Computed values

NiCo2Nb3Si3 (space group No. 156), -1% uniaxial strain parallel to [0001] | DFT-PBEsol | theoretical energy gap 0.00 eV
CuGe2As3 (space group Cc) | SOGGA | formation energy per atom 0.01 eV per atom
ZnHgMg2Se3S (space group No. 8), under an applied pressure of 1.5 GPa | DFT-HSE06 | theoretical minimum direct energy gap 2.311 eV | orientationally averaged effective hole mass (harmonic average) 0.398 m0
Rh4Cu2In2BC (space group I4/mmm), +6.75% shear strain between [110] and [001] | DFT-HSE06 | electronic DOS in a window of about ±0.2 eV centered on the Fermi energy 0.183 states/eV per atom | energy difference ΔE with respect to the unstrained lattice 6.157 meV per atom | τ 2.304 GPa
SnVW2S8 (space group No. 44), (010) biaxial strain, ε = -0.75% | r2SCAN+rVV10 | net spin moment 0.11 Bohr magnetons per atom
Mo4Te7Se (space group Cm), -2.4% biaxial strain in the (100) plane | DFT (LDA) | orientationally averaged effective hole mass (harmonic average) 0.865 m0
W2NbGe2Si4 (space group No. 42) | DFT-PBEsol | formation energy per atom -0.36 eV per atom
Pb3HgTe4 (space group P4/mmm), at 8 GPa | rMS-RPBEl (remark: doubtful: the average over energy may be far from the value at the Fermi level itself, and can even change the other way) | electronic DOS in a window of about ±0.2 eV centered on the Fermi energy 0.277 states/eV per atom